Simulation summary

the gas-phase dissociative ionization e⁻ + SbH2Et → SbHEt⁺ + H + 2 e⁻ was studied in CCSD(T)//ωB97X-D3(BJ) (remark: not checked against measurements), where its thermochemical threshold at 0 K equals 10.54 eV.
the electron-attachment-induced cleavage of vapor-phase AuCl(PH3) into neutral Au(PH3) and the atomic chlorine anion was studied in CCSD(T)//ωB97X-D3(BJ) (remark: not checked against measurements), where its thermochemical threshold at 0 K equals 0.90 eV.